First-principles data

C1b MnPtSn, (111) face, slab: large by learned potential, on a structure that it relaxed and DFT didn't -> adsorption energy of O by a learned potential, on a structure that it relaxed and DFT didn't 0.837 eV
CuAu-I-type MnPd, (101) face, slab: large by learned potential, on a structure that it relaxed and DFT didn't -> adsorption energy of O by a learned potential, on a structure that it relaxed and DFT didn't -0.04 eV
GaGeHf (space group Cmcm), (010) face, slab: large by learned potential, on a structure that it relaxed and DFT didn't -> adsorption energy of O by a learned potential, on a structure that it relaxed and DFT didn't -0.264 eV
La3V2N6 (space group I4/mmm), (001) surface, slab: large by learned potential, on a structure that it relaxed and DFT didn't -> adsorption energy of O by a learned potential, on a structure that it relaxed and DFT didn't 0.223 eV